Simulation summary

B2 FeSi, -1% equibiaxial strain in (110) by DFT (LDA) (remark: doubtful: the average over energy may be far from the value at the Fermi level itself, and can even change the other way) -> DOS within ~0.2 eV of E$_{F}$ 0.362 states/eV per atom
Ba$_{3}$ZnCdSb$_{4}$ (No. 8) by PET-OMat-S (machine-learned potential) -> speed of sound (shear waves, polycrystal) 1.739 km/s, Debye temperature derived from elastic moduli 175.5 K
ScBiOS2 (Ima2) by rev-vdW-DF2 (remark: doubtful) -> electron band mass 0.25 m_0
Li2RuZnC6N6 (Fm-3m) by DFT-r2SCAN -> heat of formation 0.0 eV/atom
HfCu2 (P6/mmm) by optB86b-vdW -> DOS within ~0.2 eV of E$_{F}$ 0.485 states/eV per atom, average Fermi velocity 4.494 10⁵ m/s
YTeF (No. 186) by DFT-PBEsol -> min. optical phonon freq. at Γ (imag. as negative) 28.88 cm^-1, mean electronic dielectric constant ε$_{∞}$ 7.037, n$_{∞}$ (orientational average) 2.653
Sc$_{2}$Se (No. 129), constrained to the Sc$_{2}$S lattice by DFT-PBEsol -> DOS within ~0.2 eV of E$_{F}$ 0.880 states/eV per atom
LaNi$_{2}$B$_{2}$C (No. 139), constrained to the LaIr$_{2}$B$_{2}$C lattice by DFT-HSE06 -> DOS within ~0.2 eV of E$_{F}$ 0.316 states/eV per atom
La$_{2}$TeSeCl$_{2}$ (No. 25) by SevenNet-0+D3(BJ) (machine-learned potential) -> highest Γ-point phonon frequency of the simulation cell 198.1 cm^-1
CsLi$_{2}$BiBr$_{6}$ (No. 148) by r²SCAN+D4 (remark: without LO-TO splitting) -> maximum zone-center phonon frequency (no LO-TO splitting) 251 cm^-1
Ba$_{2}$Ca$_{3}$Bi$_{2}$O$_{2}$ (No. 115) by MS1 -> heat of formation -1.7 eV/atom
ZrSnPtS$_{4}$Se$_{2}$ (No. 8) by rVV10 -> Hill-averaged shear modulus G$_{H}$ 12.19 GPa, aggregate Young's modulus Y (VRH) 32.62 GPa, highest Γ-point phonon frequency of the simulation cell 346.1 cm^-1, polycrystalline Poisson's ratio ν (Hill average) 0.338
TiIrRhPt (No. 47), uniaxial strain ∥ [100]: -3% by PBEsol+DMFT -> largest lasting magnetic moment of any d shell in the paramagnetic regime 0.049 μ_B, largest equal-time local magnetic moment of any d shell 1.562 μ_B, quasiparticle mass enhancement 1/Z 1.062
Cs$_{2}$Pb$_{2}$O$_{3}$ (No. 166) by DFT-HSE06 -> electron band mass 0.35 m_0
luzonite-type In$_{0.75}$Ga$_{0.25}$As (No. 215) by PET-MAD-S 1.6 (machine-learned potential) -> average volume per atom 27 Å³/atom
Y$_{3}$AgAl$_{5}$ (No. 189) by PET-MAD-S 1.6 (machine-learned potential) -> Hill-averaged shear modulus G$_{H}$ 46.85 GPa, aggregate Young's modulus Y (VRH) 115.4 GPa, stiffness matrix element C11 123.7 GPa, stiffness matrix element C12 44.14 GPa, stiffness matrix element C13 47.67 GPa, stiffness matrix element C33 118.8 GPa
Cs$_{3}$SbF$_{6}$ (No. 146) by DFT-r2SCAN -> crystal density 4.480 g cm⁻³, average distance from each atom to its closest neighbor 2.392 Å, lattice parameter along the a axis 7.109 Å, lattice constant c 16.12 Å, average distance between Cs and its 6 nearest neighbours 3.001 Å
Na$_{3}$In$_{3}$SeS$_{5}$ (No. 157) by DFT-HSE06 -> calculated smallest valence-to-conduction band gap at the same k-point 2.831 eV
TaHfW$_{3}$ (No. 107), constrained to the TaNbW$_{3}$ lattice by DFT-HSE06 -> DOS within ~0.2 eV of E$_{F}$ 0.731 states/eV per atom
Hf$_{2}$TiCoV$_{4}$Ge$_{4}$ (No. 38) by DFT-HSE06 (remark: doubtful: the cell and its end members may not have kept one structure) -> ΔH$_{mix}$ relative to HfTiV$_{2}$Ge$_{2}$ (I4mm) and HfCoV$_{2}$Ge$_{2}$ (I4mm) 26.44 meV per atom
In$_{4}$NSbPAs (No. 8), uniaxial strain ∥ [010]: +0.75% by PET-OMat-S+D3(BJ) (machine-learned potential) -> strain energy 0.166 meV per atom, uniaxial stress (tension positive) 0.294 GPa
Sc$_{2}$CuAl$_{3}$ (No. 8) by DFT-PBEsol -> average volume per atom 17 Å³/atom
ErAuCu$_{4}$ (No. 216) by DFT-r2SCAN -> average volume per atom 15 Å³/atom
ZrRhPtPd (No. 47) by optB88-vdW -> heat of formation -0.9 eV/atom
Na$_{2}$LiInI$_{4}$ (No. 139) by PET-OMat-S (machine-learned potential) -> min. optical phonon freq. at Γ (imag. as negative) -118.9 cm^-1
WH (No. 194) by DFT-r2SCAN -> average volume per atom 9 Å³/atom
CaScSe2 (R-3m) by DFT-PBEsol -> heat of formation -1.8 eV/atom
InGa$_{4}$As$_{3}$NSb (No. 8) by DFT-r2SCAN -> average volume per atom 22 Å³/atom
ordered Ba$_{0.25}$Sr$_{0.75}$NiSi (No. 107), at p = 4 GPa by DFT-r2SCAN (remark: without LO-TO splitting) -> maximum zone-center phonon frequency (no LO-TO splitting) 342 cm^-1
Mg$_{5}$Sc$_{3}$ (No. 139) by MS2 -> average volume per atom 23 Å³/atom
Nb$_{2}$WMo$_{2}$ (No. 139) by DFT-HSE06 -> DOS within ~0.2 eV of E$_{F}$ 0.502 states/eV per atom
Mo$_{2}$CrMn$_{3}$ (No. 166), +1% equibiaxial strain in (0001) by MACE-MPA-0 (machine-learned potential) -> average volume per atom 13 Å³/atom